Computed values

bare Ru(0001), reaction Ru(EtCp)(NC4H4) → Ru(EtCp)* + NC4H4* (Ru(EtCp)(NC4H4) = (ethylcyclopentadienyl)(pyrrolyl)ruthenium) at a full inhibitor layer of butanethiol (bound by BuSH → C4H9S* + ½ H2; 5.7 per nm²), less one molecule per cell,, 1.57 nm² cell by optB88-vdW//r2SCAN+rVV10 (remark: not checked against measurements; the inhibitors move aside, over an unknown barrier) → reaction energy (from the separated reactants to the adsorbed products) 0.56 eV
the reaction MoF6* + SiH3* → MoF5* + SiH3F* on Mo(110) by r2SCAN+rVV10//rev-vdW-DF2 (remark: this method puts whole depositions too far uphill; an adsorbed state has a lower form, perhaps behind a barrier) → reaction energy (each species adsorbed separately) -2.09 eV
bare TiN(100) slab, reaction MoCl5 → MoCl4* + Cl* at a full inhibitor layer of pyrrole (bound by pyrrole → C4H4N* + ½ H2; 3.9 per nm²), less one molecule per cell,, slab cell with a surface area of 1.78 nm² by r2SCAN+rVV10 (remark: not checked against measurements; the inhibitors move aside, over an unknown barrier) → reaction energy (from the separated reactants to the adsorbed products) -3.38 eV
Al(CH3)2ClI* → Al(CH3)2Cl* + I* on the Al-terminated θ-CuAl2(001) surface by optB88-vdW//rev-vdW-DF2 (remark: this method puts whole depositions too far uphill) → reaction energy (each species adsorbed separately) -0.05 eV
Si(111), with one H on each top Si atom, etch step (*Si)3SiH + H(g) → (*Si)2SiH2 + *Si• (H• breaking the Si-Si back bond), 1.15 nm² cell by r2SCAN+rVV10 (remark: not checked against measurements) → reaction energy (from the separated reactants to the product) -0.81 eV
bond scission of adsorbed CH2CHCHCHO that gives CH2CHCHCO* and H* on rhodium (111) by r2SCAN+rVV10//rev-vdW-DF2 (remark: not checked against measurements; the slab's lower magnetic state isn't used) → reaction energy (each species adsorbed separately) -0.36 eV
amorphous SiO2 with 4.1 OH/nm², reaction [C2H3O2]* + Ru(dmbd)(CO)3 → [C2H3O2]Ru(dmbd)(CO)2* + CO (Ru(dmbd)(CO)3 = tricarbonyl(2,3-dimethylbutadiene)ruthenium) at a full inhibitor layer of acetic acid (bound by AcOH + OH* → C2H3O2* + H2O; 3.4 per nm²), less one molecule per cell,, slab cell with a surface area of 1.45 nm² by HSE06-D3(BJ)//r2SCAN+rVV10 (remark: not checked against measurements; one patch of a glass that a learned potential made; the slab has a lower form) → reaction energy (from the separated reactants to the adsorbed products) 0.62 eV, reaction energy (from the separated reactants to the separated products) 0.82 eV
Pt(CH3)_ad → Pt(CH2)_ad + H_ad on PtSi (011) (Si-terminated, axes b < a < c) by optB88-vdW//rev-vdW-DF2 (remark: this method puts whole depositions too far uphill) → reaction energy (each species adsorbed separately) 0.09 eV
amorphous HfO2 film surface carrying 6.7 fluorine atoms per nm², etch step *HfF4 + *O + HF(g) + H2O(g) → *HfF4-F + *O-H + H2O(g) (HF splitting its H-F bond over HfF4 and O, with H2O as the proton's relay), Hf site with initial d(Hf–O) = 1.96, 2.03, 2.03 Å and d(Hf–F) = 2.16, 2.18, 2.25, 2.43 Å, 1.19 nm² supercell by ωB97M-V//r2SCAN+rVV10 (remark: not checked against measurements; one patch of a glass that a learned potential made; one site of one small amorphous model; other bonds change too; the product isn't quite the equation's; the surface is metastable, as it has a lower form) → reaction energy (from the separated reactants to the separated products) -1.35 eV, reaction energy (from the separated reactants to the adsorbed products, before desorption) -1.88 eV, desorption energy of the gaseous product 0.53 eV
fluorinated alpha-Al2O3(0001), 15.3 F/nm², ligand transfer F* + TiCl4 → Cl* + TiFCl3, which hands Cl to a top Al atom (originally bonded to 3 O and 3 F), A = 1.37 nm² per surface cell by RPBE//r2SCAN+rVV10 (remark: not checked against measurements; a surface atom is also pulled from its site) → reaction energy (from the separated reactants to the adsorbed products, before desorption) 2.23 eV
amorphous TiO2 with 4.1 OH/nm², reaction [C6H6N]* + Ru(tmm)(CO)3 → [C6H6N]Ru(tmm)(CO)2* + CO (Ru(tmm)(CO)3 = tricarbonyl(trimethylenemethane)ruthenium) at a full inhibitor layer of aniline (bound by aniline + OH* → C6H6N* + H2O; 2.7 per nm²), slab cell with a surface area of 1.46 nm² by rev-vdW-DF2//r2SCAN+rVV10 (remark: not checked against measurements; one patch of a glass that a learned potential made; the separated products may be too high) → reaction energy (from the separated reactants to the separated products) 0.42 eV
reaction TaNF* → TaN* + F* on N-terminated ε-TaN(10-11) by RPBE//rev-vdW-DF2 (remark: this method puts whole depositions too far uphill) → reaction energy (each species adsorbed separately) 0.31 eV